GGA-PBEsol predicts that cubic ScAgZn₂ in F4̄3m, cubic has a heat of formation of -0.3 eV/atom.
r²SCAN predicts that rhombohedral potassium lutetium sulfide in R3̄m, rhombohedral has a heat of formation of -2.1 eV/atom.